Computed values

[HSEsol] BiSbTe₃, 2D form: calculated band gap = 1.13 eV
[DFT (PBEsol)] LaRh₃Ga₂ [P6/mmm, no. 191], ε_biax = +2% in the (0001) plane: calculated band gap = 0.00 eV